First-principles data

Task: estimate the SevenNet-0 (machine-learned potential) result for LuAgTe2 in P-42_1m.
Answer: energy of formation -0.89 eV/atom

Task: estimate the r2SCAN meta-GGA result for a neutral tin vacancy (next to 4 Si) in Sn3GeSi2 in I-4m2 (relative to the pure elements, supercell of 30 atoms) (remark: doubtful: it includes the strain energy of another functional's geometry).
Answer: defect formation energy 2.32 eV

Q: What does PET-OMat-S (machine-learned potential) give for Ti2HfIr2CoGa2 in P-4m2?
A: The volume is 15.2 Å³/atom.

Task: estimate the HSE12 result for RbCaCO3F in P-6m2 (remark: doubtful).
Answer: hole mass (harmonic mean over directions) 1.641 m_e

Task: estimate the MS-PBEl result for neutral carbon at an interstitial site in Pd3Al in I4/mcm (Al-rich environment, 32 atoms per supercell) (remark: doubtful: it includes the strain energy of another functional's geometry).
Answer: defect formation energy 0.87 eV

Task: estimate the r²SCAN+rVV10 result for CoIrCu4In6 in C2/m.
Answer: volume 16.0 Å³/atom

Task: estimate the GGA-PBEsol result for the (100) facet of ordered CdSe0.4Te0.6 in Imm2 (slab thickness = 9.0 Å).
Answer: electron affinity 4.05 eV

Task: estimate the GGA-PBEsol result for an antimony dopant on a hafnium site (next to 6 S) in a sheet of Hf2TiS5Se (dopant: Sb, 25%) (remark: doubtful).
Answer: net spin moment of the cell 0.297 μB and largest spin moment on one atom 0.044 μB

Q: What does PET-OMat-S (machine-learned potential) give for neutral nickel on the platinum site (next to 3 In, 4 La, 1 Ni and 3 Pt) in La2Pt3NiIn2 in P3m1 (relative to the pure elements, supercell of 32 atoms)?
A: The defect formation energy is 1.18 eV.

Task: estimate the GGA-PBEsol result for Rh2B in Pnma.
Answer: density of states within about 0.4 eV of the Fermi level 0.806 states/eV per atom

Q: What does rVV10 give for a neutral selenium vacancy (site 6 of 8) in ordered Hf0.8Zr0.2S0.4Se1.6 in P3m1 (relative to the pure elements, supercell of 45 atoms)?
A: The defect formation energy is 3.50 eV.

Q: What does OFR2 give for Ti2CoNiSi2 in Pmc21?
A: The density of states within about 0.4 eV of the Fermi level is 0.712 states/eV per atom.

Q: What does r2SCAN meta-GGA give for a film with its surfaces parallel to the (101) planes of Mg4GaSn (~11 Å slab cut parallel to {111} of the cubic parent structure, with Cd occupying the outermost Mg sites) (remark: doubtful)?
A: The density of states within about 0.2 eV of the Fermi level is 0.412 states/eV per atom.

Task: estimate the PBEsol+DMFT result for HgCoC4N4S4 in C2.
Answer: largest lasting moment of a d shell in the paramagnet 2.744 μB and largest instantaneous moment of a d shell 2.806 μB

Task: estimate the GGA-PBEsol result for a gallium dopant on an indium site in Ba2In2O5 in C2/m (1 of 8 replaced).
Answer: substitution energy -0.81 eV

Task: estimate the DD-RSH-CAM result for a magnesium dopant on a scandium site in Ra2ScSbO6 in Fm-3m (1 of 4 replaced) (remark: doubtful: the moment doesn't fit the electron count, so bands are partly filled on this k-mesh).
Answer: theoretical widest gap near the Fermi level 5.153 eV, theoretical gap between filled and empty levels 0.000 eV, net spin moment of the cell 0.500 μB and largest spin moment on one atom 0.082 μB

Task: estimate the GGA-PBEsol result for a neutral ruthenium vacancy in a sheet of Ag2RuBr6 (relative to the pure elements, supercell of 36 atoms) (remark: doubtful).
Answer: defect formation energy 1.94 eV

Task: estimate the r2SCAN meta-GGA result for a film with its surfaces parallel to the (100) planes of CuGa2AsTe2 (thickness: approx. 10 Å, indexing: ordered cell, substitution: Bi for outermost As).
Answer: electron affinity 3.95 eV

Task: estimate the DD-RSH-CAM+SOC result for Se substituting for S (site 4 of 4) in TaS4 in C2/c (1 in 32).
Answer: theoretical widest gap near the Fermi level 1.459 eV and theoretical gap between filled and empty levels 1.459 eV

Task: estimate the r²SCAN+D3(BJ) result for a gallium dopant on a copper site in stannite Cu2CdSiTe4 (1 of 8 replaced) (remark: doubtful).
Answer: net spin moment of the cell 0.370 μB and largest spin moment on one atom 0.077 μB

Q: What does r2SCAN meta-GGA give for V3SiGe5 in C2?
A: The density of states within about 0.4 eV of the Fermi level is 0.481 states/eV per atom and the energy of mixing from VSi2 and VGe2 in the P6422 structure is 16.79 meV/atom.

Task: estimate the r²SCAN+D3(BJ) result for a chlorine dopant on a selenium site (site 1 of 5) in ordered Sn0.75Ge0.25S0.75Se1.25 in Pm (1 of 10 replaced).
Answer: theoretical widest gap near the Fermi level 0.617 eV and theoretical gap between filled and empty levels 0.000 eV

Q: What does r²SCAN+SOC give for a neutral Sb-on-Zr antisite (11-fold site) in Zr6SiSb2 in P31m (27-atom cell, from the pure elements) (remark: doubtful: it includes the strain energy of another functional's geometry)?
A: The defect formation energy is 1.97 eV.

Q: What does r²SCAN+D4 give for the (100) facet of CaO3 in Aea2 (slab thickness = 11.3 Å) (remark: doubtful: it includes the strain energy of another functional's geometry)?
A: The surface energy is 0.73 J/m2.

Task: estimate the GGA-PBEsol result for the (110) surface of RbKS in Pnma (10.6 Å film).
Answer: surface energy 0.32 J/m2

Task: estimate the SCAN+rVV10 result for Mg3Y3CuGe2 in P-62m.
Answer: density of states within about 0.4 eV of the Fermi level 0.347 states/eV per atom

Q: What does TPSS give for the (101) facet of KTlCl4 in I4_1/a (slab thickness = 12.6 Å)?
A: The theoretical band gap is 2.90 eV.

Q: What does GGA-PBEsol give for K4AsP3H4 in P1?
A: The energy of formation is -0.29 eV/atom.

Q: What does GGA-PBEsol give for the (001) facet of Au3Ga2Al in Pmmn (slab thickness = 15.7 Å)?
A: The density of states within about 0.2 eV of the Fermi level is 0.295 states/eV per atom.

Task: estimate the r2SCAN meta-GGA result for Sc substituting for Al (site 3 of 4) in GaAl2N2P in P1 (1 in 8).
Answer: lattice constant a 3.407 Å, lattice constant b 5.490 Å, lattice constant c 9.103 Å, mean distance from the doped site to its 3 nearest neighbours 2.163 Å and change in volume per atom 2.174 %

Q: What does PBEsol0 give for ZrO2 in P42/nmc?
A: The theoretical widest gap near the Fermi level is 6.419 eV and the theoretical gap between filled and empty levels is 6.419 eV.
Experiment gives it a band gap of 5.8 eV (tetragonal).

Task: estimate the HSE06 hybrid DFT result for the (010) surface of Mg2LaPt in Cmcm (10.3 Å film) (remark: doubtful: it includes the strain energy of another functional's geometry).
Answer: surface energy 0.89 J/m2